Simulation summary

Formula	Space group	Case	Functional	Result
InZr$_{4}$Sc	Cmmm, no. 65	(010) face, 21.2 Å thick film	HISS	calculated electronic band gap 0.00 eV
SnHfSr$_{2}$O$_{6}$	I4/m, no. 87	Pb at the Sn position, sublattice concentration 1/4	PET-OMat-S (machine-learned potential)	energy of substitution 2.87 eV
PtCo$_{2}$W	I$\bar{4}$m2, no. 119	-	PBEsol	B$_{0}$ 298 GPa
Zr3NbN3	Cmcm	(001) surface, 6.9 Å film	PBEsol	electron work function 2.99 eV
W2SSe3	Pmm2	As substituting for Se (site 1 of 3), 1 in 12	HSE06+D3(BJ)	calculated electronic gap between occupied and empty levels 0.000 eV
SrMg2Ag4	I4/mmm	(100) surface, 3.6 Å film	r²SCAN+SOC	electron work function 4.23 eV
Ag$_{2}$MgBa$_{2}$	P4/mbm, no. 127	Li at the Mg position, sublattice concentration 1/6	mBEEF	average DOS within approximately ±0.4 eV of the Fermi level 0.689 states/eV per atom
ordered PbSe$_{0.5}$Te$_{0.5}$	P4/nmm, no. 129	(100) face, 8.9 Å thick film	HSE06	surface energy per unit area 0.20 J/m2
BiNa$_{2}$Cs	P$\bar{3}$m1, no. 164	-	TASK	calculated lowest direct bandgap 1.700 eV
Ga6PSb5	Pm	Si substituting for Ga (site 2 of 6), 1 in 12	LDA	average DOS within approximately ±0.4 eV of the Fermi level 0.098 states/eV per atom
TlInF3	C2/m	-	r2SCAN	volume 18.5 Å^3/atom
bcc gold	-	Ca substitutional, sublattice concentration 1/32	HSE06	energy of substitution -1.87 eV